Y3SeS2 (#71) by r2SCAN -> Y 4d orbital occupancy per atom 2.2, Se 4p orbital occupancy per atom 4.6, barycentre of the filled part of the Se 4p band referenced to the Fermi energy -5.23 eV, S 3p orbital occupancy per atom 4.6, barycentre of the filled part of the S 3p band referenced to the Fermi energy -5.62 eV
Nb-Fe-Pt compound Nb2Fe3Pt4 (#12) by r2SCAN -> Bader volume averaged over Nb sites 12.6 Å³, Bader volume averaged over Fe sites 11.2 Å³, Bader volume averaged over Pt sites 18.5 Å³
thorium gold silicide (Th3Au2Si4) (#12) by r2SCAN -> nearest-neighbour Si–Si distance 2.35 Å, shortest Au–Si distance 2.45 Å, shortest Th–Si distance 3.10 Å
Ta-Pt-Al compound Ta2PtAl3 (#166) by r2SCAN -> mean interband ε″ (800–2500 nm) 29